Calculated properties

Within HSE06 hybrid DFT, the point defect V(Ag) in HgCuAgSiS₄ (space group #82) is found to have a transition level above valence band (0/-1) of 0.06 eV and a transition level below conduction band (0/-1) of 1.40 eV. Sb2Se3 (space group C2/m) was studied in r2SCAN+rVV10, where its computed band gap equals 0.60 eV. When Sb2Se3 (phase not stated) is measured, the band gap is 1.2 eV (direct, approximate).